[r2SCAN molecular dynamics] amorphous HfO2 with 6.7 OH per nm², then modified (OH replaced by Cl: 3.3 per nm²), recoil ejection of HfCl from the surface, kick along the outward normal to the group HfCl as a whole with ligands that it shared with its neighbours, which has 5 Hf-O, 1 Hf-Cl and 1 Cl-Hf bonds to the surface and whose Hf lies 3.39 Å below the highest atom, 1.19 nm² cell at 0 K, one trajectory after a recoil of 14.33 eV (remark: may be off, as the trajectory didn't conserve energy well; a learned potential made the glass): potential energy gained by the system at time 178.3 fs = 8.08 eV, potential energy gained by the system at time 232.09 fs = 9.61 eV, potential energy gained by the system at time 352.27 fs = 9.83 eV, potential energy gained by the system at time 460.23 fs = 9.46 eV, potential energy gained by the system at time 549.28 fs = 9.36 eV
[r2SCAN molecular dynamics] initially clean buckled-dimer Si(100)-p(2×2) with 10.2 Cl atoms added per nm², one impact of a neutral 35 eV Ar atom, incident along the normal, on a line that passes 1.55 Å from Cl 0.7 Å below the top and 1.81 Å from Cl 1.9 Å below the top, slab at 0 K, depths below the host's highest atom, negative above it (remark: one trajectory, not a mean): potential energy gained by the system at time 690.3 fs = 10.73 eV
[r2SCAN molecular dynamics] HF-modified H:Si0.5Ge0.5(100)-(2×1) (1.6 added HF/nm², originally one H per dimer atom), recoil ejection of H from the surface, kick along the outward normal to the H atom, which has 1 H-Ge bond to the surface and is outermost, 1.22 nm² cell at 0 K, one trajectory after a recoil of 3.326 eV: potential energy gained by the system at time 2.26 fs = 1.02 eV, potential energy gained by the system at time 5.24 fs = 2.27 eV, potential energy gained by the system at time 9.7 fs = 2.81 eV, potential energy gained by the system at time 16.01 fs = 3.03 eV
[r2SCAN molecular dynamics] bare Ge(100)-p(2×2) surface with asymmetric dimers, one impact of a neutral 50 eV Ar atom, incident along the normal, aimed at a point 0.1 Å from the middle of the widest gap between the top atoms, on a line that passes 1.88 Å from Ge 1.6 Å below the top and 0.26 Å from Ge 3.0 Å below the top, slab at 0 K, depths below the host's highest atom, negative above it (remark: one trajectory, not a mean): potential energy gained by the system at time 650.5 fs = 4.82 eV